trigonal PdCs2TeO6 (space group P-3m1, trigonal)
functional: DFT-HSE06
calculated band gap: 3.78 eV